amorphous multicomponent oxide with In, Ga and Zn cations in a mole ratio of 1:4:1, O atom (bonded to 1 In and 2 Ga; 3.57 Å from the defect) at interstitial H (charge -1; as a hydroxyl; nearest metals Zn at 2.4 Å, Ga at 2.5 Å, Zn at 2.6 Å, Ga at 2.6 Å and In at 3.1 Å) by HSE06 on r²SCAN geometries (remark: such values missed their lab check; a learned potential made the glass; metals trap two of the electrons, and in HSE06 such forms are almost never as stable as charge +1; includes a lasting rearrangement of the glass) -> quadrupole coupling C_Q of ¹⁷O 3.26 MHz
alpha-quartz GeO2 in P3121, B on Ge's site by DD-RSH-CAM (remark: this method missed its lab check on levels) -> classical barrier to nonradiative capture (electron capture at charge 0) 0.35 eV
Ni2Si in Pnma, Zn migration by the vacancy mechanism, on Ni's site, paired with a vacancy of Ni, axes b < a < c, rich limits set by the pure elements or spontaneous vacancies, ignoring other compounds by RPBE on r²SCAN geometries (remark: the same calculation in r2SCAN missed its lab check; diffusion in real samples may be far faster) -> activation energy of diffusion with equilibrium vacancies (Ni-rich) 1.99 eV, activation energy of diffusion with equilibrium vacancies (Si-rich) 1.22 eV
Si2H6 adsorbate on RuSi(110) in the CsCl structure, terminated by both Ru and Si, carrying 7.2 preadsorbed Cl per nm², 0.97 nm² cell by r²SCAN+rVV10//rev-vdW-DF2 (remark: the same calculation in rev-vdW-DF2 missed its lab check on clean surfaces; the surface itself rearranges; the layer rearranges into a higher form than its reference, and a lower one may exist) -> adsorption energy (negative if bound) -1.86 eV
OsSi in Pm-3m, free-standing 0.44 nm thick (100) film, 3 atomic layers, both faces Si-terminated by RPBE on rescaled r²SCAN geometries (remark: not checked against measurements) -> excess energy over the bulk crystal (0 K, surplus atoms referred to diamond Si) 0.584 eV/atom, excess energy per nominal surface area (0 K, surplus atoms referred to diamond Si) 1.59 J/m²
AlN, defect pair of a vacant nitrogen site and scandium replacing aluminum (Va_N–Sc_Al), charge +2, spin 1/2, about Cs symmetry, nucleus: Al with 4 N at 1.88 to 1.93 Å, 5.36 Å from the atom with the most spin, mean of 2 alike by r²SCAN on HSE06 geometries -> quadrupole coupling eQVzz/h of ²⁷Al 3.62 MHz, net spin on the atom (in its Voronoi cell) 0.005 electrons
Ti_W in freestanding 1L WSe2 (2H phase, biaxial strain ε = +2%) by HSE06 hybrid DFT (remark: such sites, shapes and spins missed their lab check) -> distance from the Ti atom to its nearest neighbour, Se (charge +1) 2.56 Å, Bader charge of the Ti atom (charge +1) 1.63 e, distance from the Ti atom to its nearest neighbour, Se (charge 0) 2.54 Å, Bader charge of the Ti atom (charge 0) 1.62 e, net spin moment (charge -1) 1 μB, distance from the Ti atom to its nearest neighbour, Se (charge -1) 2.52 Å
TiAlN2 in I41/amd, #141, sulfur hopping between interstitial positions, at rest S takes a site of N and pushes that atom out by PBEsol on rescaled r²SCAN geometries (remark: not checked against measurements; the small cell strains the interstitial, raising its energy; the small cell strains the saddle, raising its energy; a lower path may have been missed; by separate channels that join only at a higher energy) -> migration barrier for diffusion within the (001) plane (without zero-point energy) 3.32 eV, migration barrier for diffusion within the (001) plane (with zero-point energy from r2SCAN) 3.32 eV
amorphous multicomponent oxide with In, Ga and Zn cations in a mole ratio of 1:3:2, O atom (bonded to 2 Ga and 1 Zn; 3.37 Å from the defect) at interstitial H (charge +1; as a hydroxyl; nearest metals Zn at 2.3 Å, In at 2.6 Å, Ga at 2.8 Å, Zn at 2.9 Å and Ga at 2.9 Å) by HSE06 on r²SCAN geometries (remark: such values missed their lab check; a learned potential made the glass; includes a lasting rearrangement of the glass) -> quadrupole coupling C_Q of ¹⁷O -5.56 MHz
bare Cu(100) following sulfur adsorption, 1.0 × 10¹⁴ cm⁻² S added, 1.01 nm² cell by r²SCAN+rVV10 -> mean Bader charge before the modification (surface Cu bonded to 1 S of the added atoms) -0.02 e, mean Bader charge after the modification (surface Cu bonded to 1 S of the added atoms) 0.15 e, mean length of the intact back bonds to Cu before the modification (surface Cu bonded to 1 S of the added atoms) 2.499 Å, mean length of the intact back bonds to Cu after the modification (surface Cu bonded to 1 S of the added atoms) 2.540 Å
amorphous In-Ga oxide (In:Ga = 1:2), O atom (bonded to 1 In and 2 Ga; 3.98 Å from the defect) at an O vacancy with two H 3.5 and 4.1 Å away (charge 0; as two H on metals; the missing O was bonded to 1 In and 2 Ga; the metals nearest to the vacant site are Ga at 2.0 Å, In at 2.0 Å, Ga at 2.3 Å, In at 3.0 Å and In at 3.5 Å) by HSE06 on r²SCAN geometries (remark: such values missed their lab check; a learned potential made the glass) -> quadrupole coupling C_Q of ¹⁷O 3.94 MHz
hydroxylated alpha-Al2O3 (0001) carrying 15.3 × 10¹⁴ bridging OH/cm², band of the C-C stretch of CH2 bonded to C and Si (mixed with the C-C stretch of CH3 bonded to C; rock of CH3 bonded to C; the lower in wavenumber of 2 such; one mode per cell) at the reacting site after the step O-H* + Si(nPr)Cl3 → O-Si(nPr)Cl2* + HCl, 1.4 nm² cell by r²SCAN+rVV10 (remark: such values missed their lab check in r2SCAN+rVV10; the product may have lower forms) -> harmonic wavenumber 907 cm-1, harmonic wavenumber with D in place of H 720 cm-1
transfer of one chlorine atom from CoCl2* to the surface, leaving CoCl*, on CoAl(110) (Al/Co-terminated, 5.5 preadsorbed C2H5/nm²), 0.91 nm² cell by harmonic transition-state theory on RPBE//rev-vdW-DF2 (remark: the layer rearranges into a higher form than its reference, and a lower one may exist; the saddle has no imaginary mode on a rigid slab; the search may have missed a lower arrangement of the layer) -> log10 of the forward rate constant in s⁻¹ (200 °C) 13.0, log10 of the forward rate constant in s⁻¹ (300 °C) 13.1, log10 of the forward rate constant in s⁻¹ (400 °C) 13.1
Si0.5Ge0.5 biaxially strained to match the underlying Si(001) substrate, Ge atom (bonded to 1 Si at 2.41 Å and 2 Ge at 2.46 to 2.53 Å; 2.0 Å from the defect's centre; 2.0 Å into the Si0.5Ge0.5 from the interface) at a Si vacancy (charge -1; spin moment 1 μB; 0.7 Å into the Si0.5Ge0.5 from the interface) in a stack by HSE06 ΔSCF (remark: atoms' shifts narrowly missed their lab check; one small model of the interface; the mean of any spin-split line) -> core-level Ge 2p binding-energy shift (relative to the same atom without the defect) -0.80 eV
dissociation of adsorbed CH3CH(CH3)OH into adsorbed CH3CH(CH2)OH and H on CH3-precovered Ru(0001) (5.9 CH3 per nm²), 1.02 nm² cell by r²SCAN+rVV10//rev-vdW-DF2 (remark: the same calculation in rev-vdW-DF2 missed its lab check on clean surfaces' barriers) -> activation barrier from the adsorbed reactant 0.90 eV, energy of the transition state less that on the clean surface, both relative to the gas 0.73 eV
splitting of Si(OH)3-Si(SiH3)(GeH3)2 (a cluster standing in for SiGe) at its Si-Si bond by HF in water, 3 further explicit waters, etchant at 1 mol/L, associative path by ωB97M-V/C-PCM//B3LYP-D4 (remark: this method missed its lab check) -> Gibbs energy barrier at 25 °C (largest rise from the reactants or any minimum reached first) 66.8 kJ/mol, log10 of the Eyring rate per bond in s⁻¹ (25 °C, 1 mol/L of etchant) 1.1
GaN, defect pair of a nitrogen interstitial and scandium replacing gallium (N_i–Sc_Ga), net spin 2 μB at charge +1 and 1 μB at charge 0 by HISS (remark: such values missed their lab check) -> relaxation energy (charge +1, from the geometry of charge 0) 1.12 eV, Huang Rhys factor (charge +1, from the geometry of charge 0) 39, effective phonon energy (charge +1, along the +1/0 configuration coordinate) 26 meV, relaxation energy (charge 0, from the geometry of charge +1) 1.43 eV, Huang Rhys factor (charge 0, from the geometry of charge +1) 29, effective phonon energy (charge 0, along the +1/0 configuration coordinate) 47 meV
SiC in P63mc, #186, nitrogen on the silicon sublattice at the Si core of a vacancy-type Frank partial, 4H polytype, Burgers vector 1/4[0001], line along ⟨11-20⟩, fault plane (0001), lowest core structure found, one defect per 12.3 Å of line by r2SCAN meta-GGA -> distance from N to its nearest atom (in the bulk, charge +1) 1.67 Å, Löwdin charge of N (in the bulk, charge +1) 0.05 e
hydroxylated (101) face of α-cristobalite SiO2 with 4.9 OH nm⁻² present as single silanols, band of the torsion of OH bonded to Si (one mode per cell) at the reacting site before the step O-Hf(C5H5)2Cl* + H2O → O-Hf(C5H5)2(OH)* + HCl (earlier: HfCp2Cl2 binds at O-H and loses Cl as HCl), 1.6 nm² cell by DFT (PBEsol) (remark: not checked against measurements; less sure, as it couples to atoms that were held) -> infrared intensity (per cell, field normal to the surface) 2.5 km/mol
diffusion of the O vacancy along the (101) twin boundary in monoclinic HfO2, charge 0 by r2SCAN meta-GGA (remark: this method missed its lab check; not relaxed in its magnetic state) -> segregation energy from the same defect in bulk HfO2 (negative if bound) -0.83 eV
beta-Ga2O3 in C2/m, #12, defect pair of nitrogen replacing oxygen and lithium replacing gallium (N_O–Li_Ga), charge +3, on the O site with 3 Ga at 1.84 to 1.94 Å and the Ga site with 4 O at 1.84 to 1.87 Å, atom: N with 2 O at 1.24 to 1.27 Å, 1 Ga at 2.20 Å and 1 Li at 2.36 Å, part of the defect by r2SCAN meta-GGA -> Bader charge of N (ground state) 0.49 e
ScCp2Cl adsorbed on Al/Sc-terminated Al3Sc(111) precovered with 6.9 CH3 per nm², 2.03 nm² cell by rev-vdW-DF2 (remark: this method missed its lab check on clean surfaces; it binds differently on the clean surface) -> change in adsorption energy from the clean surface (positive if weaker) 0.62 eV
rupture of the Ge–H bond in GeH2(GeH3)-H (a cluster representing germanium) on reaction with NH2O⁻ in aqueous medium, 3 further explicit waters, etchant at 1 mol/L, associative path by PBE0-D3(BJ)/SMD//B3LYP-D4 (remark: this method missed its lab check; the change with temperature is unreliable; ωB97M-V's barriers for Ge and SiGe are far above those from measured etch rates) -> log10 of the Eyring rate per bond in s⁻¹ (80 °C, 1 mol/L of etchant) -6.7
O vacancy with 2 La in place of 2 Hf beside it near the interface of amorphous HfO2 on monolayer WS2, 1.1 Å into the amorphous HfO2 from interface 1 by HSE06+D3(BJ) (remark: one site in one model) -> net spin moment (charge state +2) 0.00 μB